crystal & space group & system & functional & result \\
\hline
TeO2 & P212121 & (110) surface & r2SCAN+D4 & IP 6.33 eV \\
TaTi4N4 & I4/m & (001) surface plane & r²SCAN & surface energy 1.65 J m-2 \\
NbMgB4 & Pmmm & - & r²SCAN & mass density 4.82 g cm⁻³; decomposition energy (negative if stable) 5 meV/atom; cohesive energy 6.01 eV per atom; total DOS at the Fermi energy 0.17 per eV per atom \\
Na8LiC3N15 & R3m & - & HSE & computed bandgap 4.17 eV \\